At the r²SCAN level, Ti2Pt3Zn2 (R-3m) shows a volume-specific absorption cross-section σ_abs/V of a small sphere in H₂O (400–700 nm) of 13 μm²/μm³ and a volume-specific absorption cross-section σ_abs/V of a small sphere in H₂O (700–1350 nm) of 5.2 μm²/μm³.
At the r²SCAN level, chromium tetraphosphide (C2/c) shows a volume magnetization μ_0M of 0.071 T and a Fermi-level spin polarization of -66 %.
According to r2SCAN+rVV10, FrAg2CuSe2 (C2/m) has a volume per atom of 31.8 A^3/atom.
According to r2SCAN+U, CoGeTeO6 (P-31c) has a rigidity modulus of 74.5 GPa, a tensile modulus of 193 GPa, a lateral contraction ratio ν of 0.29, a crystallographic density D_x of 6.08 g cm⁻³, a bulk modulus of 143 GPa and a universal anisotropy index A^U of 0.60.
At the r²SCAN level, gallium monoxide (P41212) shows a B_0 of 101 GPa.
According to r²SCAN, HfH2S (R3m) has a rigidity modulus of 86.0 GPa, a tensile modulus of 211 GPa, a lateral contraction ratio ν of 0.23, a crystallographic density D_x of 8.06 g cm⁻³, a bulk modulus of 128 GPa and a universal anisotropy index A^U of 0.37.
According to r²SCAN, ErCo3Ga2 (P6/mmm) has a Ga 4p orbital occupancy per atom of 2.5 and a mean energy of the filled gallium 4p states measured from the Fermi level of -3.71 eV.
According to r²SCAN, HfNi9Sn2 (P4/mmm) has an unscreened intraband plasma energy of 2.28 eV, a lowest unscreened intraband plasma energy over electric-field directions of 2.12 eV, a lowest bulk plasmon energy of 16.34 eV, a LSPR quality factor −ε′/ε″ (λ = 633 nm) of 0.40, a solar absorptivity of the opaque material of 38 % and a visible light transmittance of a 10 nm film of 24 %.
At the r²SCAN level, Y2Rh3Ir2B4 (Fmmm) shows an average net Bader charge per Y atom of 1.79 e, an average net Bader charge per Rh atom of -0.49 e, an average net Bader charge per Ir atom of -1.00 e and an average net Bader charge per B atom of -0.03 e.
According to r²SCAN, MnCu5Al6 (Immm) has a worst-axis ρ_0λ of 17.3 ×10⁻¹⁶ Ω m² and a current spin polarisation P of 27 %.
At the r²SCAN level, Sr2ScOsO6 (P21/c) shows a hole effective mass along the b axis of 1.4 mₑ and a hole eff. mass (a direction) of 1.4 mₑ.
At the r²SCAN level, Mg4NiPt2 (R-3m) shows a volume-specific absorption cross-section σ_abs/V of a small sphere in H₂O (400–700 nm) of 21 μm²/μm³ and a volume-specific absorption cross-section σ_abs/V of a small sphere in H₂O (700–1350 nm) of 4.2 μm²/μm³.